Calculated properties

zinc disulfide in P6₃/mmc, scheme: MBD-FI, parts: layers
functional: HSE06+MBD-FI (on r²SCAN+rVV10's structures, with its gain from restacking)
interlayer binding energy (HSE06+MBD-FI): 19.8 meV/Å²

BiSbS3 in R3m, scheme: MBD-FI, parts: layers
functional: HSE06+MBD-FI (on r²SCAN+rVV10's structures)
interlayer binding energy (HSE06+MBD-FI): 10.2 meV/Å²

GaSiSbSe in R3m, scheme: MBD-FI, parts: layers
functional: HSE06+MBD-FI (on r²SCAN+rVV10's structures)
interlayer binding energy (HSE06+MBD-FI): 12.4 meV/Å²

Sb4As2Te3 in P-3m1, scheme: MBD-FI, parts: layers
functional: HSE06+MBD-FI (on r²SCAN+D4's structures)
interlayer binding energy (HSE06+MBD-FI): 17.1 meV/Å²